{"compound": "a shorted capacitor of tetragonal (P4mm) BaTiO3 (001) between Al(001) electrodes", "system": "16 cation planes thick, ending in TiO2 below and BaO above, fcc Al strained to fit the film, abrupt single-domain model, polarized toward the top interface, polarity named as it started, at the interface that the polarization points toward", "method": "r²SCAN+rVV10", "remark": "not checked against measurements; the film lost most of its polarization as it relaxed; an electrode reconstructed", "interfacial O–Al contact density (O in the film, Al in the electrode) [per nm²]": 6.4, "d_min(O_film–Al_electrode) [Å]": 1.78, "mean contact distance between the film's oxygen and the electrode's aluminum atoms [Å]": 1.78, "interfacial Ba–Al contact density (Ba in the film, Al in the electrode) [per nm²]": 31.8, "d_min(Ba_film–Al_electrode) [Å]": 3.32, "mean contact distance between the film's barium and the electrode's aluminum atoms [Å]": 3.57}
{"compound": "short-circuited Al(001)/KNbO3(001)/Al(001) capacitor with a tetragonal P4mm film", "system": "16 cation planes thick, ending in NbO2 below and KO above, fcc Al strained to fit the film, abrupt single-domain model, polarized toward the top interface, at the interface that the polarization points toward", "method": "r²SCAN+rVV10", "remark": "not checked against measurements; an electrode reconstructed", "interfacial O–Al contact density (O in the film, Al in the electrode) [per nm²]": 6.3, "d_min(O_film–Al_electrode) [Å]": 1.77, "mean contact distance between the film's oxygen and the electrode's aluminum atoms [Å]": 1.77, "interfacial K–Al contact density (K in the film, Al in the electrode) [per nm²]": 31.7, "d_min(K_film–Al_electrode) [Å]": 3.12, "mean contact distance between the film's potassium and the electrode's aluminum atoms [Å]": 3.41}
{"compound": "RhAl(110)/Pca2_1-ZrO2(001)/RhAl(110) heterostructure under short-circuit boundary conditions", "system": "8 cation planes thick, CsCl-type RhAl strained to fit the film, abrupt single-domain model, polarization counted from cubic fluorite, at the interface that the polarization points away from", "method": "r²SCAN+rVV10", "remark": "not checked against measurements", "interfacial O–Al contact density (O in the film, Al in the electrode) [per nm²]": 8.8, "d_min(O_film–Al_electrode) [Å]": 1.76, "mean contact distance between the film's oxygen and the electrode's aluminum atoms [Å]": 1.83, "interfacial O–Rh contact density (O in the film, Rh in the electrode) [per nm²]": 6.3, "d_min(O_film–Rh_electrode) [Å]": 2.22, "mean contact distance between the film's oxygen and the electrode's rhodium atoms [Å]": 2.37}